DFT results

HSE06 hybrid DFT gives Ag₃PtAu₄Al₈ in #1 (remark: doubtful: the cell and its end members may not have kept one structure) an energy of mixing ΔE_mix (reference states: AgAuAl₂ and PtAuAl₂, both in space group P1̄) of 2.689 meV atom⁻¹.